{"formula": "ordered WSe0.5Te1.5", "sg": "P-3m1, trigonal", "xc": "PET-OMat-S (machine-learned potential)", "remark": "doubtful: it includes the strain energy of another functional's geometry", "energy of formation [eV/atom]": -0.17}
{"formula": "ZnInAlO4", "sg": "Imma, orthorhombic", "xc": "GGA-PBEsol", "theoretical band gap [eV]": 1.87}
{"formula": "ordered In0.5Ga0.5N", "sg": "Pmc21, orthorhombic", "case": "uniaxial strain ε = -1.5% along [001]", "xc": "GGA-PBE", "energy relative to the unstrained cell [meV/atom]": 2.410}
{"formula": "ordered Sn0.5Ge0.5S0.5Se0.5", "sg": "Pm, monoclinic", "case": "(001) in-plane biaxial strain of +1%", "xc": "GGA-PBEsol", "hole mass (harmonic mean over directions) [m_e]": 0.471}
{"formula": "WC-type molybdenum mononitride", "sg": "P-6m2, hexagonal", "case": "(10-10) in-plane biaxial strain of -3%", "xc": "r²SCAN", "density of states within about 0.2 eV of the Fermi level [states/eV per atom]": 0.505, "mean Fermi velocity [10⁵ m/s]": 6.585, "energy relative to the unstrained cell [meV/atom]": 47.79, "mean in-plane stress, positive in tension [GPa]": -26.54}
{"formula": "Ti2RuAl3", "sg": "I-4m2, tetragonal", "case": "(001) in-plane biaxial strain of +2.4%", "xc": "GGA-PBEsol", "density of states within about 0.4 eV of the Fermi level [states/eV per atom]": 0.580, "energy relative to the unstrained cell [meV/atom]": 8.638, "mean in-plane stress, positive in tension [GPa]": 3.993}
{"formula": "β-Sb2Te3", "sg": "C2/m", "case": "at 2 GPa", "xc": "PBE+D3(BJ)", "remark": "doubtful", "density of states within about 0.2 eV of the Fermi level [states/eV per atom]": 0.099, "enthalpy relative to the R-3m structure [meV/atom]": 38.07}
{"formula": "Al3B5As8", "sg": "Pm, monoclinic", "xc": "PBE+D3(BJ)", "density of states within about 0.4 eV of the Fermi level [states/eV per atom]": 0.205}
{"formula": "Hf5CN4", "sg": "R-3m, rhombohedral", "case": "uniaxial strain ε = +2% along [0001]", "xc": "GGA-PBEsol", "volume [Å³/atom]": 11.6}
{"formula": "ordered Ga1.5Al1.5N2Sb", "sg": "P3m1, trigonal", "xc": "r²SCAN", "theoretical band gap [eV]": 0.00}
{"formula": "sodium aurate", "sg": "C2/m, monoclinic", "xc": "r2SCANh", "theoretical band gap [eV]": 2.45}
{"formula": "ZrNbCN", "sg": "P4mm, tetragonal", "case": "(001) in-plane biaxial strain of +3%", "xc": "PET-OMAD-S (machine-learned potential)", "energy relative to the unstrained cell [meV/atom]": 35.41, "mean in-plane stress, positive in tension [GPa]": 15.34}
{"formula": "TlGeBrI2", "sg": "Cm, monoclinic", "xc": "GGA-PBEsol", "mean distance from the Tl site to its 12 nearest neighbours [Å]": 4.080}
{"formula": "SnGeBi4Te8", "case": "sheet, +2.4% biaxial strain in its plane", "xc": "GGA-PBEsol", "ionization energy [eV]": 5.08}
{"formula": "ScZnAlC2", "sg": "P-4m2", "xc": "MACE-MPA-0 (machine-learned potential)", "elastic constant C11 [GPa]": 167.7, "elastic constant C12 [GPa]": 170.0, "elastic constant C13 [GPa]": 67.72, "elastic constant C33 [GPa]": 177.8, "elastic constant C44 [GPa]": -27.08}
{"formula": "Ni4GeSi3", "sg": "Pm", "xc": "r²SCAN", "density of states within about 0.2 eV of the Fermi level [states/eV per atom]": 0.283}